Computed values

Calculations on the gas-phase insertion Ta(CH3)3Cl2 + SiHCl → Ta(SiHClCH3)(CH3)2Cl2 with PW6B95-D3(BJ)//ωB97X-D3(BJ) (remark: the same calculation in ωB97M-V missed its lab check on transition metals' reaction enthalpies) yield a ΔH of reaction at 298 K of -212.3 kJ mol⁻¹.
Calculations on the gas-phase ligand exchange Al(CH3CH(CH3)O)(CH3)2 + GeH4 → AlH(CH3CH(CH3)O)(CH3) + GeH3CH3 with PBE0-D3(BJ)//ωB97X-D3(BJ) (remark: not checked against measurements) yield a ΔH of reaction at 298 K of 17.2 kJ mol⁻¹.
Calculations on the abstraction reaction Pt(CH3)2(CO)2 + CH3 → Pt(CH2)(CH3)(CO)2 + CH4 in the gas phase with CCSD(T)//ωB97X-D3(BJ) (remark: the same calculation in ωB97M-V missed its lab check on transition metals' reaction enthalpies) yield a ΔH of reaction at 298 K of -29.4 kJ mol⁻¹.
Calculations on PtF6 + HI → PtF5I + HF (gas-phase protonolysis) with CCSD(T)//ωB97X-D3(BJ) (remark: the same calculation in ωB97M-V missed its lab check on transition metals' reaction enthalpies; strong spin-orbit coupling is left out) yield a ΔH of reaction at 298 K of -214.7 kJ mol⁻¹.
Calculations on the gas-phase ligand exchange Zr(CH3)2Cl2 + Al(CH3)3 → Zr(CH3)3Cl + Al(CH3)2Cl with ωB97M-V//ωB97X-D3(BJ) (remark: not checked against measurements) yield a ΔH of reaction at 298 K of 35.3 kJ mol⁻¹, a Gibbs free energy change for the reaction at 100 °C and 1 bar of 30.7 kJ mol⁻¹, a Gibbs free energy change for the reaction at 200 °C and 1 bar of 29.3 kJ mol⁻¹, a Gibbs free energy change for the reaction at 300 °C and 1 bar of 27.8 kJ mol⁻¹ and a Gibbs free energy change for the reaction at 400 °C and 1 bar of 26.3 kJ mol⁻¹.
With PW6B95-D3(BJ)//ωB97X-D3(BJ), we obtain for the gas-phase protolysis ScBr3 + PH3 → Sc(PH2)Br2 + HBr (remark: the same calculation in ωB97M-V missed its lab check on transition metals' reaction enthalpies) a ΔH of reaction at 298 K of 156.7 kJ mol⁻¹.
With PW6B95-D3(BJ)//ωB97X-D3(BJ), we obtain for the gas-phase oxidative-addition reaction [Ir(acac)(CO)2] + H2S → [IrH(acac)(SH)(CO)2] (acac: acetylacetonate) (remark: the same calculation in ωB97M-V missed its lab check on transition metals' reaction enthalpies) a ΔH of reaction at 298 K of -10.7 kJ mol⁻¹.
With PW6B95-D3(BJ)//ωB97X-D3(BJ), we obtain for the gas-phase protolysis W(CH3)5Cl + HCl → W(CH3)4Cl2 + CH4 (remark: the same calculation in ωB97M-V missed its lab check on transition metals' reaction enthalpies) a ΔH of reaction at 298 K of -141.3 kJ mol⁻¹.
With PBE0-D3(BJ)//ωB97X-D3(BJ) (ωB97X-V for some structures), we obtain for the formation of RuH(C6H6)Br from Ru(C6H6) and HBr by gas-phase oxidative addition (remark: the same calculation in ωB97M-V missed its lab check on transition metals' reaction enthalpies) a ΔH of reaction at 298 K of -243.2 kJ mol⁻¹.
With PBE0-D3(BJ)//ωB97X-D3(BJ), we obtain for the vapor-phase abstraction reaction of Nb(CH3)3Cl2 with oxygen atoms producing Nb(CH2)(CH3)2Cl2 and OH (remark: the same calculation in ωB97M-V missed its lab check on transition metals' reaction enthalpies; a species has a lower, rearranged form) a ΔH of reaction at 298 K of -31.8 kJ mol⁻¹.
With ωB97M-V//ωB97X-D3(BJ), we obtain for GeCl4 + HBr → GeBrCl3 + HCl (gas-phase protonolysis) a ΔH of reaction at 298 K of -6.0 kJ mol⁻¹, a Gibbs free energy change for the reaction at 100 °C and 1 bar of -9.8 kJ mol⁻¹, a Gibbs free energy change for the reaction at 200 °C and 1 bar of -10.7 kJ mol⁻¹, a Gibbs free energy change for the reaction at 300 °C and 1 bar of -11.6 kJ mol⁻¹ and a Gibbs free energy change for the reaction at 400 °C and 1 bar of -12.4 kJ mol⁻¹.
With CCSD(T)//ωB97X-D3(BJ), we obtain for the formation of Rh(CH2CHCH2)(SiH2Cl)Cl(CO) from Rh(CH2CHCH2)(CO) and SiH2Cl2 by gas-phase oxidative addition (remark: the same calculation in ωB97M-V missed its lab check on transition metals' reaction enthalpies; an atom bridges the metal and another atom in the product) a ΔH of reaction at 298 K of -107.0 kJ mol⁻¹.
Calculations on the gas-phase protolysis Cu(hfac)(vtms) + HI → Cu(vtms)I + Hhfac (Hhfac: hexafluoroacetylacetone (enol), hfac: hexafluoroacetylacetonate, vtms: vinyltrimethylsilane, SiC5H12) with r2SCAN-D4//ωB97X-D3(BJ) (remark: the same calculation in ωB97M-V missed its lab check on transition metals' reaction enthalpies) yield a ΔH of reaction at 298 K of 7.2 kJ mol⁻¹.
With ωB97M-V//ωB97X-D3(BJ), we obtain for NbH3Cl2 + H2 → NbH4Cl + HCl (gas-phase protonolysis) (remark: this method missed its lab check on transition metals' reaction enthalpies) a ΔH of reaction at 298 K of 194.9 kJ mol⁻¹, a Gibbs free energy change for the reaction at 100 °C and 1 bar of 182.7 kJ mol⁻¹, a Gibbs free energy change for the reaction at 200 °C and 1 bar of 179.4 kJ mol⁻¹, a Gibbs free energy change for the reaction at 300 °C and 1 bar of 176.3 kJ mol⁻¹ and a Gibbs free energy change for the reaction at 400 °C and 1 bar of 173.2 kJ mol⁻¹.
Calculations on the abstraction reaction Ta(CH3)3Cl2 + NH2 → Ta(CH2)(CH3)2Cl2 + NH3 in the gas phase with PBE0-D3(BJ)//ωB97X-D3(BJ) (remark: the same calculation in ωB97M-V missed its lab check on transition metals' reaction enthalpies) yield a ΔH of reaction at 298 K of -42.3 kJ mol⁻¹.
Calculations on the formation of RuH(CH2CHCHCH2)(GeH3)(CO)2 from Ru(CH2CHCHCH2)(CO)2 and GeH4 by gas-phase oxidative addition with PBE0-D3(BJ)//ωB97X-D3(BJ) (remark: the same calculation in ωB97M-V missed its lab check on transition metals' reaction enthalpies; a species has a lower, rearranged form) yield a ΔH of reaction at 298 K of -109.3 kJ mol⁻¹.
Calculations on the gas-phase protolysis Sc(Me-amd)3 + CH3OH → Sc(Me-amd)2(CH3O) + HMe-amd (HMe-amd: N,N'-dimethylacetamidine, Me-amd: N,N'-dimethylacetamidinate) with PBE0-D3(BJ)//ωB97X-D3(BJ) (remark: the same calculation in ωB97M-V missed its lab check on transition metals' reaction enthalpies) yield a ΔH of reaction at 298 K of 2.7 kJ mol⁻¹.
With r2SCAN-D4//ωB97X-D3(BJ), we obtain for the gas-phase abstraction Al(CH3CH(CH3)O)(CH3)2 + Br → Al(CH3CH(CH3)O)(CH2)(CH3) + HBr a ΔH of reaction at 298 K of 32.3 kJ mol⁻¹.
Calculations on the gas-phase ligand exchange Ir(hfac)(CO)2 + SiH3N(CH3)2 → Ir(N(CH3)2)(CO)2 + SiH3OC(CF3)(CHC(CF3)(O)) (hfac: hexafluoroacetylacetonate) with PBE0-D3(BJ)//ωB97X-D3(BJ) (remark: not checked against measurements) yield a ΔH of reaction at 298 K of 119.4 kJ mol⁻¹.
Calculations on RuOF4 + CH3OH → RuO(CH3O)F3 + HF (gas-phase protonolysis) with ωB97M-V//ωB97X-D3(BJ) (remark: this method missed its lab check on transition metals' reaction enthalpies) yield a ΔH of reaction at 298 K of -49.0 kJ mol⁻¹, a Gibbs free energy change for the reaction at 100 °C and 1 bar of -43.8 kJ mol⁻¹, a Gibbs free energy change for the reaction at 200 °C and 1 bar of -42.6 kJ mol⁻¹, a Gibbs free energy change for the reaction at 300 °C and 1 bar of -41.5 kJ mol⁻¹ and a Gibbs free energy change for the reaction at 400 °C and 1 bar of -40.6 kJ mol⁻¹.
Calculations on the gas-phase protolysis Ti(N(CH3)2)2Cl2 + CH3OH → Ti(N(CH3)2)2(CH3O)Cl + HCl with PW6B95-D3(BJ)//ωB97X-D3(BJ) (remark: the same calculation in ωB97M-V missed its lab check on transition metals' reaction enthalpies) yield a ΔH of reaction at 298 K of 19.4 kJ mol⁻¹.
With ωB97M-V//ωB97X-D3(BJ), we obtain for the insertion Ta(CH3)3Cl2(g) + SiCl2(g) → Ta(SiCl2CH3)(CH3)2Cl2(g) (remark: this method missed its lab check on transition metals' reaction enthalpies) a ΔH of reaction at 298 K of -157.9 kJ mol⁻¹, a Gibbs free energy change for the reaction at 100 °C and 1 bar of -94.2 kJ mol⁻¹, a Gibbs free energy change for the reaction at 200 °C and 1 bar of -77.0 kJ mol⁻¹, a Gibbs free energy change for the reaction at 300 °C and 1 bar of -60.0 kJ mol⁻¹ and a Gibbs free energy change for the reaction at 400 °C and 1 bar of -43.2 kJ mol⁻¹.
With ωB97M-V//ωB97X-D3(BJ), we obtain for the formation of WH(SH)(CO)5 from W(CO)5 and H2S by gas-phase oxidative addition (remark: this method missed its lab check on transition metals' reaction enthalpies; the path may end in a higher isomer of the product) a ΔH of reaction at 298 K of -91.8 kJ mol⁻¹, a Gibbs free energy change for the reaction at 100 °C and 1 bar of -39.7 kJ mol⁻¹, a Gibbs free energy change for the reaction at 200 °C and 1 bar of -25.7 kJ mol⁻¹, a Gibbs free energy change for the reaction at 300 °C and 1 bar of -12.0 kJ mol⁻¹ and a Gibbs free energy change for the reaction at 400 °C and 1 bar of 1.5 kJ mol⁻¹.
Calculations on the silylation channel of the gas-phase NiCl2 + Si2Cl6 reaction leading to Ni(SiCl3)Cl + SiCl4 with r2SCAN-D4//ωB97X-D3(BJ) (remark: not checked against measurements; an atom bridges the metal and another atom in the product) yield a ΔH of reaction at 298 K of -11.1 kJ mol⁻¹.